DFT results

Task: estimate the PET-OMat-S (machine-learned potential) result for the Mn-Cr-Ga compound MnCr6Ga6 (Immm, no. 71).
Answer: min. optical phonon freq. at Γ (imag. as negative) 37.85 cm^-1

Q: What does optPBE-vdW give for the Fe-Co-Pt compound FeCo2Pt3 (Cm, no. 8)?
A: The density of states N(E) averaged over approximately EF ± 0.2 eV is 1.032 states/eV per atom, the spin polarisation near the Fermi level is -54.16 % and the maximum local spin moment is 2.756 μB.

Task: estimate the MS-B86bl result for Zr4NO (Pmmm) (remark: doubtful: it includes the strain energy of another functional's geometry).
Answer: ΔE relative to the I41md configuration 1.710 meV atom⁻¹

Q: What does HSE03 give for U2W (I4/mmm)?
A: The density of states N(E) averaged over approximately EF ± 0.2 eV is 1.641 states/eV per atom and the average electron speed at the Fermi level is 2.901 10⁵ m/s.

Task: estimate the GFN1-xTB (tight binding) result for cobalt nickel silicide (CoNi3Si4) (Pmc2_1, no. 26) (-4.5% biaxial strain in the (001) plane) (remark: doubtful: it relaxed to a cell whose proportions differ from the given one's by over 8%).
Answer: volume 12.7 Å³ per atom

Task: estimate the GGA-PBEsol result for sodium beryllium arsenide (NaBeAs) (P6_3/mmc, no. 194) (+2% biaxial strain in the (10-10) plane) (remark: doubtful).
Answer: orientationally averaged electronic relative permittivity εr,∞ 8.319 and static refractive index n(0) averaged over directions 2.884

Q: What does HSE give for barium calcium magnesium arsenide (BaCaMg4As4) (Cmmm, no. 65)?
A: The formation energy from the elements is -0.97 eV per atom.

Task: estimate the HSE result for anti-La2O3-type magnesium nitride (+1.5% biaxial strain in the (11-20) plane).
Answer: strain perpendicular to the (11-20) plane -0.982 %

Q: What does r²SCAN give for BaSe (P63/mmc)?
A: The calculated lowest direct bandgap is 2.322 eV.
Experimentally, BaSe (NaCl structure, Fm-3m) has a smallest direct gap of 3.66 eV (2 K, at X).

Q: What does HSE give for Sc4Sb2AsP (P-3m1)?
A: The volume is 22.4 Å³ per atom.

Task: estimate the LDA result for Sn6Ge5Si (P3m1, no. 156) (-2.4% biaxial strain in the (0001) plane).
Answer: density of states N(E) averaged over approximately EF ± 0.4 eV 0.204 states/eV per atom

Task: estimate the r2SCAN+D3(BJ) result for C12H12N2Se2 (P-1, no. 2) (at 3 GPa).
Answer: volume 9.1 Å³ per atom

Q: What does HSE give for BaPdSe2O6 (C2/c)?
A: The calculated lowest direct bandgap is 3.757 eV and the orientationally averaged effective hole mass (harmonic average) is 1.792 m₀.

Q: What does r2SCAN-L give for the Ta-Rh-Ni compound TaRhNi4 (F-43m, no. 216) (+1% biaxial strain in the (111) plane)?
A: The density of states N(E) averaged over approximately EF ± 0.2 eV is 1.109 states/eV per atom.

Task: estimate the PBEsol+DMFT result for magnesium titanium hydride (MgTiH6) (R-3, no. 148).
Answer: largest paramagnetic-state d-shell local moment at long times 0.114 μB, maximum instantaneous local moment of a d shell 1.370 μB and mass enhancement m*/m 1.170

Task: estimate the optB88-vdW result for RbAu2PSe4 (I222, no. 23) (+2.25% biaxial strain in the (001) plane).
Answer: calculated band gap 1.29 eV